DFT results

| Compound | Space group | Case | Theory | Remark | Result |
|---|---|---|---|---|---|
| B1 HfN | - | Pd-on-Hf substitution (Pd$_\text{Hf}$), site fraction 1/16 | optB86b-vdW | doubtful: it includes the strain energy of another functional's geometry | substitution energy 4.33 eV |
| rhombohedral Al$_{6}$C$_{3}$N$_{2}$ | R$\bar{3}$m | Si-on-Al substitution (Si$_\text{Al}$) (next to 1 C and 3 N), site fraction 1/24 | HSE06 hybrid DFT | - | calculated widest gap near the Fermi level 0.522 eV; calculated gap between filled and empty levels 0.000 eV |